Calculations on the reaction Si-CH3 + HCl → Si-Cl + CH4 of one molecule with one Si-CH3 bond in Si36N22C28H54 model of a-SiCN:H at 39 at% H (at one 1.87 Å bond picked for a low transition state and for a low product, with the attacked Si bonded to 2 N and 2 C, and the leaving C to 3 H and 1 Si at angles of 110°, 111° and 113° to the bond) with transition-state theory on r2SCAN+rVV10 (remark: not checked against measurements; the glass is a bond-switching model; the highest of 2 saddles; no tunnelling or back reaction) yield a log10 of the pre-exponential factor in s⁻¹ at 25 °C, including the zero-point contribution of 13.6, a log10(k/s⁻¹) at 400 °C, with the molecule already next to the bond of 7.8, a base-10 logarithm of the per-bond reaction rate in s⁻¹ under equilibrium with the gas phase (p = 1 bar, T = 400 °C) of -0.2, a log10 of the pre-exponential factor in s⁻¹ at 400 °C, including the zero-point contribution of 13.1, a log10(k/s⁻¹) at 900 °C, with the molecule already next to the bond of 9.9 and a base-10 logarithm of the per-bond reaction rate in s⁻¹ under equilibrium with the gas phase (p = 1 bar, T = 900 °C) of 2.5.
Calculations on the reaction Ge-S + HF → Ge-F + H-S of one molecule with one Ge-S bond in a-GeS2 (one bond chosen as representative, 2.26 Å long, coordination 4 S at the attacked Ge and 2 Ge at the leaving S, angle at that S 82°) with transition-state theory on r2SCAN+rVV10 (remark: not checked against measurements; a learned potential made the glass; no tunnelling or back reaction) yield a log10 of the pre-exponential factor in s⁻¹ at 25 °C, including the zero-point contribution of 14.2, a log10(k/s⁻¹) at 400 °C, with the molecule already next to the bond of 5.9, a base-10 logarithm of the per-bond reaction rate in s⁻¹ under equilibrium with the gas phase (p = 1 bar, T = 400 °C) of -1.3, a log10 of the pre-exponential factor in s⁻¹ at 400 °C, including the zero-point contribution of 13.3, a log10(k/s⁻¹) at 900 °C, with the molecule already next to the bond of 8.7 and a base-10 logarithm of the per-bond reaction rate in s⁻¹ under equilibrium with the gas phase (p = 1 bar, T = 900 °C) of 1.8.
Calculations on the reaction Si-O + NH3 → Si-NH2 + H-O of one molecule with one Si-O bond in BPSG dielectric containing three boron and two phosphorus atoms per 14 silicon atoms (represented by Si28B6P4O75) (one bond chosen as representative, 1.64 Å long, coordination 4 O at the attacked Si and 2 Si at the leaving O, angle at that O 128°) with transition-state theory on r2SCAN+rVV10 (remark: not checked against measurements; the glass is a bond-switching model; other bonds change too; includes the molecule's move from another atom, where it may react more easily; rough, as the saddle's unstable mode wasn't resolved; no tunnelling or back reaction) yield a log10 of the pre-exponential factor in s⁻¹ at 25 °C, including the zero-point contribution of 15.0, a log10(k/s⁻¹) at 400 °C, with the molecule already next to the bond of -6.1, a log10 of the pre-exponential factor in s⁻¹ at 400 °C, including the zero-point contribution of 13.8, a log10(k/s⁻¹) at 900 °C, with the molecule already next to the bond of 2.0 and a log10 of the pre-exponential factor in s⁻¹ at 900 °C, including the zero-point contribution of 13.4.
Calculations on the reaction Si-N + HF → Si-F + H-N of one molecule with one Si-N bond in a-Si4O5N2 (single site chosen for a low-energy transition state: bond length 1.62 Å, Si under attack with 3 N and 1 O neighbors, departing N with 2 Si neighbors and a bond angle of 142°) with transition-state theory on r2SCAN+rVV10 (remark: not checked against measurements; a learned potential made the glass; the highest of 3 saddles; rough, as the saddle's unstable mode wasn't resolved; the attacked bond doesn't fully break; a higher saddle may lie on the way; no tunnelling or back reaction) yield a log10 of the pre-exponential factor in s⁻¹ at 900 °C, including the zero-point contribution of 12.2.
With transition-state theory on r2SCAN+rVV10, we obtain for the reaction Si-O + H2O → Si-OH + H-O of one molecule with one Si-O bond in low-density amorphous SiO2 network (single site chosen for a low-energy TS and product: bond length 1.63 Å, Si under attack bound to 4 O, departing O bound to 2 Si with a bond angle of 160°) (remark: not checked against measurements; the glass is a bond-switching model; no tunnelling or back reaction) a log10 of the pre-exponential factor in s⁻¹ at 900 °C, including the zero-point contribution of 13.1.
Calculations on the reaction Si-Si + HF → Si-F + H-Si of one molecule with one Si-Si bond in silicon-rich amorphous SiN:H containing 13 at.% hydrogen (modeled as Si52N56H16) (at one 2.56 Å bond picked for a low transition state, with the attacked Si bonded to 1 H, 2 N and 1 Si, and the leaving Si to 1 N and 3 Si at angles of 89°, 118° and 126° to the bond) with transition-state theory on r2SCAN+rVV10 (remark: not checked against measurements; the glass is a bond-switching model; other bonds change too; the highest of 4 saddles; a higher saddle may lie on the way; no tunnelling or back reaction) yield a log10 of the pre-exponential factor in s⁻¹ at 900 °C, including the zero-point contribution of 12.7.
With transition-state theory on r2SCAN+rVV10, we obtain for the reaction Si-O + H2 → Si-H + H-O of one molecule with one Si-O bond in organosilicate glass (SiCOH) with CH2 as a quarter of its bridges (modelled as Si32C16O48H32) (at one 1.63 Å bond picked as typical, with the attacked Si bonded to 4 O, and the leaving O to 2 Si at an angle of 128° to the bond) (remark: not checked against measurements; the glass is a bond-switching model; no tunnelling or back reaction) a log10 of the pre-exponential factor in s⁻¹ at 25 °C, including the zero-point contribution of 8.9, a log10(k/s⁻¹) at 400 °C, with the molecule already next to the bond of -11.8, a base-10 logarithm of the per-bond reaction rate in s⁻¹ under equilibrium with the gas phase (p = 1 bar, T = 400 °C) of -13.7, a log10 of the pre-exponential factor in s⁻¹ at 400 °C, including the zero-point contribution of 8.9, a log10(k/s⁻¹) at 900 °C, with the molecule already next to the bond of -3.1 and a base-10 logarithm of the per-bond reaction rate in s⁻¹ under equilibrium with the gas phase (p = 1 bar, T = 900 °C) of -5.0.
Calculations on the reaction Si-N + H2O → Si-OH + H-N of one molecule with one Si-N bond in a-SiN:H with 20 at.% H (Si44N62H26 model) (one representative bond, d(Si–N) = 1.76 Å, forming ∠Si–N–Si = 120° and 122°, attacked Si bound to 4 N, leaving N to 3 Si) with transition-state theory on r2SCAN+rVV10 (remark: not checked against measurements; the glass is a bond-switching model; the attacked bond doesn't fully break; no tunnelling or back reaction) yield a log10 of the pre-exponential factor in s⁻¹ at 900 °C, including the zero-point contribution of 12.9.
With transition-state theory on r2SCAN+rVV10, we obtain for the reaction Hf-O + NH3 → Hf-NH2 + H-O of one molecule with one Hf-O bond in a-HfSiO4 (single site chosen for a low-energy TS and product: bond length 1.97 Å, Hf under attack bound to 6 O, departing O bound to 2 Hf with a bond angle of 107°) (remark: not checked against measurements; a learned potential made the glass; other bonds change too; includes the molecule's move from another atom, where it may react more easily; the attacked bond doesn't fully break; no tunnelling or back reaction) a log10 of the pre-exponential factor in s⁻¹ at 25 °C, including the zero-point contribution of 14.9, a log10 of the pre-exponential factor in s⁻¹ at 400 °C, including the zero-point contribution of 13.7 and a log10 of the pre-exponential factor in s⁻¹ at 900 °C, including the zero-point contribution of 13.4.
With transition-state theory on r2SCAN+rVV10, we obtain for the reaction Si-H + NH3 → Si-NH2 + H2 of one molecule with one Si-H bond in non-crystalline SiC hydrogenated to 42 at.% H (cell formula Si40C44H60) (at one 1.48 Å bond picked as typical, with the attacked Si bonded to 1 H, 1 C and 2 Si, and the leaving H to 1 Si) (remark: not checked against measurements; the glass is a bond-switching model; a higher saddle may lie on the way; no tunnelling or back reaction) a log10 of the pre-exponential factor in s⁻¹ at 25 °C, including the zero-point contribution of 12.8, a log10(k/s⁻¹) at 400 °C, with the molecule already next to the bond of -6.4, a base-10 logarithm of the per-bond reaction rate in s⁻¹ under equilibrium with the gas phase (p = 1 bar, T = 400 °C) of -12.2, a log10 of the pre-exponential factor in s⁻¹ at 400 °C, including the zero-point contribution of 11.9, a log10(k/s⁻¹) at 900 °C, with the molecule already next to the bond of 1.1 and a base-10 logarithm of the per-bond reaction rate in s⁻¹ under equilibrium with the gas phase (p = 1 bar, T = 900 °C) of -4.9.
Calculations on the reaction Si-CH3 + HF → Si-F + CH4 of one molecule with one Si-CH3 bond in organosilicate glass (SiCOH) with one methyl group to three Si (modelled as Si30C10O55H30) (at one 1.83 Å bond picked as typical, with the attacked Si bonded to 3 O and 1 C, and the leaving C to 3 H and 1 Si at angles of 110°, 111° and 112° to the bond) with transition-state theory on r2SCAN+rVV10 (remark: not checked against measurements; the glass is a bond-switching model; no tunnelling or back reaction) yield a log10 of the pre-exponential factor in s⁻¹ at 900 °C, including the zero-point contribution of 12.2.
With transition-state theory on r2SCAN+rVV10, we obtain for the reaction Al-O + NH3 → Al-NH2 + H-O of one molecule with one Al-O bond in a-HfAl2O5 (at one 1.83 Å bond picked for a low transition state and for a low product, with the attacked Al bonded to 4 O, and the leaving O to 2 Al and 1 Hf at angles of 109° and 132° to the bond) (remark: not checked against measurements; a learned potential made the glass; other bonds change too; includes the molecule's move from another atom, where it may react more easily; no tunnelling or back reaction) a log10 of the pre-exponential factor in s⁻¹ at 25 °C, including the zero-point contribution of 15.3, a log10 of the pre-exponential factor in s⁻¹ at 400 °C, including the zero-point contribution of 14.0 and a log10 of the pre-exponential factor in s⁻¹ at 900 °C, including the zero-point contribution of 13.6.
Calculations on the reaction C=C + H2O → C(OH)-CH of one molecule with one C=C bond in hydrogenated a-C containing 36 atom % H (C96H54 supercell) (at one 1.33 Å bond picked as typical, with the attacked C bonded to 3 C, and the double bond's other C to 3 C at angles of 108° and 125° to the bond) with transition-state theory on r2SCAN+rVV10 (remark: not checked against measurements; the glass is a bond-switching model; the highest of 2 saddles; no tunnelling or back reaction) yield a log10 of the pre-exponential factor in s⁻¹ at 900 °C, including the zero-point contribution of 12.1.
With transition-state theory on r2SCAN+rVV10, we obtain for the reaction Si-O + H2O → Si-OH + H-O of one molecule with one Si-O bond in x = 1.5 composition of a-SiOₓ modeled by Si44O66 (attack on Si bonded to 4 O, cleaving one 1.63 Å bond to O that bridges 2 Si at 153°, site chosen for low product energy) (remark: not checked against measurements; the glass is a bond-switching model; no tunnelling or back reaction) a log10 of the pre-exponential factor in s⁻¹ at 900 °C, including the zero-point contribution of 12.5.
Calculations on the reaction Al-O + H2O → Al-OH + H-O of one molecule with one Al-O bond in amorphous Al2O3 (at one 1.72 Å bond picked for a low transition state, with the attacked Al bonded to 4 O, and the leaving O to 3 Al at angles of 127° and 148° to the bond) with transition-state theory on r2SCAN+rVV10 (remark: not checked against measurements; a learned potential made the glass; other bonds change too; includes the molecule's move from another atom, where it may react more easily; the attacked bond doesn't fully break; a higher saddle may lie on the way; no tunnelling or back reaction) yield a log10 of the pre-exponential factor in s⁻¹ at 25 °C, including the zero-point contribution of 13.9, a log10 of the pre-exponential factor in s⁻¹ at 400 °C, including the zero-point contribution of 13.3 and a log10 of the pre-exponential factor in s⁻¹ at 900 °C, including the zero-point contribution of 13.1.
Calculations on the reaction Si-O + H2S → Si-SH + H-O of one molecule with one Si-O bond in organosilicate glass (SiCOH) with CH3/Si = 2/3 (Si27C18O45H54 model) (one site chosen for a low-lying TS, d(Si–O) = 1.63 Å, ∠Si–O–Si = 126°, 4 O on the attacked Si, 2 Si on the leaving O) with transition-state theory on r2SCAN+rVV10 (remark: not checked against measurements; the glass is a bond-switching model; no tunnelling or back reaction) yield a log10 of the pre-exponential factor in s⁻¹ at 900 °C, including the zero-point contribution of 11.9.
Calculations on the reaction Si-H + H2O → Si-OH + H2 of one molecule with one Si-H bond in a-Si:H (10% H, H12Si108 cell) (at one 1.5 Å bond picked as typical, with the attacked Si bonded to 2 H and 2 Si, and the leaving H to 1 Si) with transition-state theory on r2SCAN+rVV10 (remark: not checked against measurements; a learned potential made the glass; no tunnelling or back reaction) yield a log10 of the pre-exponential factor in s⁻¹ at 25 °C, including the zero-point contribution of 14.4, a log10(k/s⁻¹) at 400 °C, with the molecule already next to the bond of 3.2, a log10 of the pre-exponential factor in s⁻¹ at 400 °C, including the zero-point contribution of 13.0, a log10(k/s⁻¹) at 900 °C, with the molecule already next to the bond of 6.9 and a log10 of the pre-exponential factor in s⁻¹ at 900 °C, including the zero-point contribution of 12.6.
Calculations on the reaction Zr-O + NH3 → Zr-NH2 + H-O of one molecule with one Zr-O bond in a-ZrO2 (at one 2.18 Å bond picked for a low product, with the attacked Zr bonded to 6 O, and the leaving O to 4 Zr at angles of 100°, 103° and 106° to the bond) with transition-state theory on r2SCAN+rVV10 (remark: not checked against measurements; a learned potential made the glass; other bonds change too; the attacked bond doesn't fully break; no tunnelling or back reaction) yield a log10 of the pre-exponential factor in s⁻¹ at 25 °C, including the zero-point contribution of 15.0, a log10 of the pre-exponential factor in s⁻¹ at 400 °C, including the zero-point contribution of 13.8 and a log10 of the pre-exponential factor in s⁻¹ at 900 °C, including the zero-point contribution of 13.4.
Calculations on the reaction B-N + H2 → B-H + H-N of one molecule with one B-N bond in a-SiBCN containing 8 at.% H (Si28B24N54C8H10 cell) (single site picked for low TS energy, d(B–N) = 1.55 Å, attacked B coordination 3 N, leaving N coordination 2 B + 1 Si, angles to the bond at that N = 105°, 118°) with transition-state theory on r2SCAN+rVV10 (remark: not checked against measurements; the glass is a bond-switching model; no tunnelling or back reaction) yield a log10 of the pre-exponential factor in s⁻¹ at 25 °C, including the zero-point contribution of 9.9, a log10 of the pre-exponential factor in s⁻¹ at 400 °C, including the zero-point contribution of 10.1 and a log10 of the pre-exponential factor in s⁻¹ at 900 °C, including the zero-point contribution of 10.0.
With transition-state theory on r2SCAN+rVV10, we obtain for the reaction Si-C + H2 → Si-H + H-C of one molecule with one Si-C bond in a-SiOCN containing 11 at.% H (Si40O40N18C10H14 cell) (at one 1.98 Å Si–C linkage selected for a low-energy final state, target Si bonded to 3 O and 1 C, leaving C to 2 H and 2 Si, with Si–C–X angles of 101°, 102° and 140°) (remark: not checked against measurements; the glass is a bond-switching model; other bonds change too; no tunnelling or back reaction) a log10 of the pre-exponential factor in s⁻¹ at 25 °C, including the zero-point contribution of 9.3, a log10(k/s⁻¹) at 400 °C, with the molecule already next to the bond of -6.5, a base-10 logarithm of the per-bond reaction rate in s⁻¹ under equilibrium with the gas phase (p = 1 bar, T = 400 °C) of -8.7, a log10 of the pre-exponential factor in s⁻¹ at 400 °C, including the zero-point contribution of 9.3, a log10(k/s⁻¹) at 900 °C, with the molecule already next to the bond of 0.1 and a base-10 logarithm of the per-bond reaction rate in s⁻¹ under equilibrium with the gas phase (p = 1 bar, T = 900 °C) of -2.1.
With transition-state theory on r2SCAN+rVV10, we obtain for the reaction Si-O + H2 → Si-H + H-O of one molecule with one Si-O bond in phosphosilicate glass with one P to eight Si (modelled as Si32P4O74) (at one 1.63 Å bond picked for a low transition state, with the attacked Si bonded to 4 O, and the leaving O to 2 Si at an angle of 132° to the bond) (remark: not checked against measurements; the glass is a bond-switching model; no tunnelling or back reaction) a log10 of the pre-exponential factor in s⁻¹ at 900 °C, including the zero-point contribution of 10.6.
With transition-state theory on r2SCAN+rVV10, we obtain for the reaction Ge-O + HF → Ge-F + H-O of one molecule with one Ge-O bond in a-GeO2 (attack on Ge bonded to 4 O, cleaving one 1.77 Å bond to O that bridges 2 Ge at 114°, site chosen for low product energy) (remark: not checked against measurements; a learned potential made the glass; no tunnelling or back reaction) a log10 of the pre-exponential factor in s⁻¹ at 900 °C, including the zero-point contribution of 13.4.
With transition-state theory on r2SCAN+rVV10, we obtain for the reaction Si-O + NH3 → Si-NH2 + H-O of one molecule with one Si-O bond in a-Si2N2O (single site chosen for a low-energy transition state: bond length 1.63 Å, Si under attack with 3 O and 1 N neighbors, departing O with 2 Si neighbors and a bond angle of 122°) (remark: not checked against measurements; a learned potential made the glass; the attacked bond doesn't fully break; no tunnelling or back reaction) a log10 of the pre-exponential factor in s⁻¹ at 900 °C, including the zero-point contribution of 13.6.
Calculations on the reaction Si-O + NH3 → Si-NH2 + H-O of one molecule with one Si-O bond in Si36O75H6 model of amorphous SiO2 with a 1:6 OH-to-Si ratio (attack on Si bonded to 4 O, cleaving one 1.62 Å bond to O that bridges 2 Si at 152°, site chosen for low product energy) with transition-state theory on r2SCAN+rVV10 (remark: not checked against measurements; the glass is a bond-switching model; rough, as the saddle's unstable mode wasn't resolved; no tunnelling or back reaction) yield a log10 of the pre-exponential factor in s⁻¹ at 25 °C, including the zero-point contribution of 11.5, a log10(k/s⁻¹) at 400 °C, with the molecule already next to the bond of 0.1, a base-10 logarithm of the per-bond reaction rate in s⁻¹ under equilibrium with the gas phase (p = 1 bar, T = 400 °C) of -1.4, a log10 of the pre-exponential factor in s⁻¹ at 400 °C, including the zero-point contribution of 11.4, a log10(k/s⁻¹) at 900 °C, with the molecule already next to the bond of 4.8 and a base-10 logarithm of the per-bond reaction rate in s⁻¹ under equilibrium with the gas phase (p = 1 bar, T = 900 °C) of 1.2.